First-principles data

Calculations on B20 ruthenium monosilicide (+1.5% uniaxial strain along [001]) with r²SCAN yield an energy relative to the unstrained structure of 1.763 meV/atom and a σ (uniaxial, tension positive) of 2.845 GPa.

Calculations on half-Heusler ZrPtSn (-3% uniaxial strain along [001]) with r²SCAN yield an energy relative to the unstrained structure of 10.43 meV/atom and a σ (uniaxial, tension positive) of -5.221 GPa.

Calculations on RbPbTlBr6 in P312 (+0.75% biaxial strain in the (11-20) plane) with r²SCAN yield an energy relative to the unstrained structure of 0.132 meV/atom and an average in-plane normal stress (+ tensile, − compressive) of 0.070 GPa.

With rigid-ion Morse (force field), we obtain for ordered Mg0.8Zn0.2O in R-3m (-1.6% biaxial strain in the (0001) plane) an energy relative to the unstrained structure of 5.566 meV/atom and an average in-plane normal stress (+ tensile, − compressive) of -6.070 GPa.

Calculations on NaAgF6 in R-3 (+2% uniaxial strain along [1-100], other dimensions held) with r²SCAN yield an energy relative to the unstrained structure of 0.445 meV/atom and a σ (uniaxial, tension positive) of 0.500 GPa.

With PET-MAD-S 1.6 (machine-learned potential), we obtain for silicon-III (+0.5% biaxial strain in the (111) plane) an energy relative to the unstrained structure of 0.605 meV/atom and an average in-plane normal stress (+ tensile, − compressive) of 0.990 GPa.

Calculations on ordered Hg0.75Zn0.25Se in R3m (+1% biaxial strain in the (11-20) plane) with HSE06 yield an energy relative to the unstrained structure of 1.570 meV/atom and an average in-plane normal stress (+ tensile, − compressive) of 0.888 GPa.

With MACE-MPA-0 (machine-learned potential), we obtain for Ag2AlBS4 in I-4 (-0.75% biaxial strain in the (001) plane) an energy relative to the unstrained structure of 0.540 meV/atom and an average in-plane normal stress (+ tensile, − compressive) of -0.611 GPa.

Calculations on BaCaMgTe3 in Cmcm (+1.5% biaxial strain in the (100) plane) with vdW-DF3-opt2 yield an energy relative to the unstrained structure of 2.161 meV/atom and an average in-plane normal stress (+ tensile, − compressive) of 0.692 GPa.

Calculations on Ba2AgAuSb2 in Pc (+1% uniaxial strain along [100], other dimensions held) with SevenNet-0 (machine-learned potential) yield an energy relative to the unstrained structure of 0.519 meV/atom and a σ (uniaxial, tension positive) of 0.502 GPa.

With GGA-PBEsol, we obtain for CdSnSb2 in I-42d (+2.4% biaxial strain in the (100) plane, other dimensions held) an energy relative to the unstrained structure of 10.85 meV/atom and an average in-plane normal stress (+ tensile, − compressive) of 2.001 GPa.

With LDA, we obtain for lithium fluoride (+1.6% biaxial strain in the (110) plane) an energy relative to the unstrained structure of 1.581 meV/atom and an average in-plane normal stress (+ tensile, − compressive) of 2.841 GPa.

With GGA-PBEsol, we obtain for stannite CZTSe (-2.4% uniaxial strain along [110], other dimensions held) an energy relative to the unstrained structure of 4.380 meV/atom and a σ (uniaxial, tension positive) of -2.629 GPa.

Calculations on NaAlSe2 in C2 (-2.4% uniaxial strain along [010]) with r²SCAN yield an energy relative to the unstrained structure of 1.427 meV/atom and a σ (uniaxial, tension positive) of -0.523 GPa.

Calculations on Ga5AlP4Sb2 in Pmm2 (+1.5% biaxial strain in the (001) plane, other dimensions held) with GGA-PBEsol yield an energy relative to the unstrained structure of 5.025 meV/atom and an average in-plane normal stress (+ tensile, − compressive) of 2.286 GPa.

With PET-OMat-S+D3(BJ) (machine-learned potential), we obtain for ordered In0.5Al0.5P in R3m (+3% biaxial strain in the (11-20) plane) an energy relative to the unstrained structure of 19.17 meV/atom and an average in-plane normal stress (+ tensile, − compressive) of 4.348 GPa.

Calculations on fluorite-type AuIn2 (+1.6% uniaxial strain along [111]) with GGA-PBEsol (remark: doubtful) yield an energy relative to the unstrained structure of 0.454 meV/atom.

With PET-OMat-S (machine-learned potential), we obtain for CdSiBi2 in I-42d (-2% uniaxial strain along [100]) an energy relative to the unstrained structure of 0.954 meV/atom and a σ (uniaxial, tension positive) of -0.452 GPa.

With GGA-PBEsol, we obtain for Sr2Bi2O7 in Imma (-0.5% biaxial strain in the (010) plane) an energy relative to the unstrained structure of 0.446 meV/atom and an average in-plane normal stress (+ tensile, − compressive) of -0.954 GPa.

With LDA, we obtain for Ba2SrAs2 in P-3m1 (+1.5% biaxial strain in the (0001) plane) an energy relative to the unstrained structure of 3.447 meV/atom and an average in-plane normal stress (+ tensile, − compressive) of 1.116 GPa.

Calculations on KNaNb2O6 in Pm (-0.75% biaxial strain in the (001) plane) with SevenNet-0 (machine-learned potential) (remark: doubtful) yield an energy relative to the unstrained structure of 0.780 meV/atom and an average in-plane normal stress (+ tensile, − compressive) of -1.044 GPa.

Calculations on chalcopyrite copper aluminum sulfide (+1% uniaxial strain along [001]) with r²SCAN yield an energy relative to the unstrained structure of 0.381 meV/atom and a σ (uniaxial, tension positive) of 0.672 GPa.

Calculations on gallium antimonide (-1% biaxial strain in the (001) plane) with r²SCAN yield an energy relative to the unstrained structure of 1.700 meV/atom and an average in-plane normal stress (+ tensile, − compressive) of -0.958 GPa.

Calculations on Zn3Se2Te in Imm2 (-3% biaxial strain in the (001) plane) with Stillinger-Weber (force field) yield an energy relative to the unstrained structure of 16.31 meV/atom and an average in-plane normal stress (+ tensile, − compressive) of -3.583 GPa.

With r²SCAN+D3(BJ), we obtain for Cd2Sc3InO8 in R-3m (-2.4% biaxial strain in the (0001) plane) an energy relative to the unstrained structure of 13.19 meV/atom and an average in-plane normal stress (+ tensile, − compressive) of -6.840 GPa.

With r²SCAN, we obtain for ZnGa2STe2Se in P1 (-1.6% biaxial strain in the (100) plane) an energy relative to the unstrained structure of 3.361 meV/atom and an average in-plane normal stress (+ tensile, − compressive) of -1.278 GPa.

With r²SCAN+rVV10+SOC, we obtain for Li7TaO6 in R3 (+2.4% biaxial strain in the (0001) plane, other dimensions held) an energy relative to the unstrained structure of 7.344 meV/atom and an average in-plane normal stress (+ tensile, − compressive) of 5.102 GPa.

With rVV10, we obtain for ZrP2O6F2 in P-3m1 (+1% biaxial strain in the (0001) plane) an energy relative to the unstrained structure of 1.526 meV/atom and an average in-plane normal stress (+ tensile, − compressive) of 1.775 GPa.

With GGA-PBEsol, we obtain for YSc2InN4 in Pmmm (+0.75% biaxial strain in the (010) plane) an energy relative to the unstrained structure of 1.550 meV/atom and an average in-plane normal stress (+ tensile, − compressive) of 2.812 GPa.

Calculations on hcp gold (+0.5% uniaxial strain along [11-20]) with LDA (remark: doubtful: the k-mesh, or the interpolation on it, may be too coarse) yield an energy relative to the unstrained structure of 0.178 meV/atom and a σ (uniaxial, tension positive) of 0.554 GPa.

Calculations on InGa2Al3As6 in P3m1 (+1.5% biaxial strain in the (0001) plane) with r²SCAN yield an energy relative to the unstrained structure of 5.308 meV/atom and an average in-plane normal stress (+ tensile, − compressive) of 2.328 GPa.

With HSE06, we obtain for zinc silicon arsenide in R3m (+1% biaxial strain in the (11-20) plane) an energy relative to the unstrained structure of 1.768 meV/atom and an average in-plane normal stress (+ tensile, − compressive) of 1.262 GPa.